First-principles data

Calculations on Zr2HfSiO8 (Amm2, orthorhombic) with DFT-HSE06 yield a computed minimum direct band gap of 5.180 eV.
With r2SCAN+rVV10, we obtain for Co3PdSi4 (R3) a ΔEf of -0.40 eV per atom.
Calculations on Rb2ThF6 (P-62m) with DFT-r2SCAN yield a softest optical mode frequency at q = 0 (negative if unstable) of 52.80 cm-1, an ε∞ (isotropic average) of 2.289, a long-wavelength refractive index n∞ averaged over polarisation directions of 1.513 and a linear birefringence (e-ray index minus o-ray index) of 0.030.
With PBE+D3(BJ), we obtain for trigonal Se (P3221) a directionally averaged hole effective mass (harmonic mean) of 0.235 mₑ. Experimentally, it has a hole mass of 1.4 m_e (trigonal, density-of-states).
With PET-MAD-S 1.6 (machine-learned potential), we obtain for germanium carbide (GeC) (R3m, rhombohedral) a ΔEf of 0.35 eV per atom.
Calculations on ordered In0.5Al0.5N (R3m, rhombohedral) with DFT-PBE yield a theoretical density of 5.322 g cm⁻³, a nearest-neighbor distance averaged over all atoms of 1.965 Å, an a-axis length of 3.330 Å, a lattice constant c of 16.55 Å and a ⟨d⟩ from the In site to its 4 NNs of 2.139 Å.
With HSE06@PBE, we obtain for WMoS2Te2 (P3m1) (+1.5% biaxial strain in the (0001) plane) a computed minimum direct band gap of 1.790 eV.
With SevenNet-0 (machine-learned potential), we obtain for the lead bismuth tantalum oxide Pb2BiTaO6 (R-3, rhombohedral) a C44 of 46.29 GPa, a Voigt-Reuss-Hill Poisson ratio ν_VRH of 0.348, a longitudinal wave speed cL in a polycrystal of 4.107 km s⁻¹, a polycrystalline shear wave velocity of 1.983 km s⁻¹ and a Debye temperature (elastic) of 265.4 K.
With DFT-PBE, we obtain for Cr12AsP6 (P-6, hexagonal) a ΔEf of -0.36 eV per atom.
With DFT (LDA), we obtain for tetragonal dimolybdenum boride ((001) plane strained biaxially by +2%, remaining dimensions unchanged) an electronic density of states near the Fermi level (within about 0.2 eV) of 0.765 states/eV per atom.
Calculations on the Au-Co-In compound AuCo3In4 (P3m1, trigonal) with DFT-PBEsol yield a theoretical density of 9.849 g cm⁻³, a nearest-neighbor distance averaged over all atoms of 2.582 Å, an a-axis length of 3.160 Å, a lattice constant c of 16.24 Å and a ⟨d⟩ from the Co site to its 6 NNs of 2.524 Å.
Calculations on Li6O2ClBr (P4/mmm) (+1% biaxial strain in the (001) plane) with DFT-r2SCAN yield an electron band mass of 0.44 mₑ.